First-principles data

MS1 gives the (010) surface of B3PAsSb in Cm, No. 8 (5.1 Å film) (remark: doubtful: it includes the strain energy of another functional's geometry) an E_surf of 1.49 J m⁻².
PBEsol predicts that Pb replacing Ge (Pb(Ge)) (site 1 of 2) in Ba4Ge2O in P21/m, No. 11 (1 in 8) has a density of states within about 0.4 eV of the Fermi energy of 0.396 states/eV per atom.
WC predicts that AlRhIrMg in F-43m, No. 216 has a density of states within about 0.2 eV of the Fermi energy of 0.272 states/eV per atom and a mean Fermi speed of 9.098 10⁵ m/s.
r2SCAN predicts that Se replacing Sb (Se(Sb)) (next to 4 Ga) in AlGaAsSb in P3m1, No. 156 (1 in 9) (remark: doubtful) has a substitutional energy of 0.04 eV.
HSE06 predicts that Ga replacing Mg (Ga(Mg)) in ZnMgS2 in P-4m2, No. 115 (1 in 8) has a computed max. energy gap near E_F of 2.750 eV, a computed HOMO-LUMO energy gap ΔE_HL of 0.372 eV, a total spin magnetic moment of the cell of 1 μ_B and a maximum local spin moment of 0.311 μ_B.
PBEsol predicts that the (110) surface of WO2 in Fm-3m (3.5 Å film) has a density of states within about 0.2 eV of the Fermi energy of 0.772 states/eV per atom.
DD-r²SCANH predicts that InNaK2Br4 in P2/m, No. 10 has a computed max. energy gap near E_F of 5.030 eV and a computed HOMO-LUMO energy gap ΔE_HL of 5.030 eV.
HSE06 predicts that Re substituting for Ti in MoSi2-type Ti2Pd in I4/mmm (1 in 18) has a density of states within about 0.4 eV of the Fermi energy of 0.516 states/eV per atom.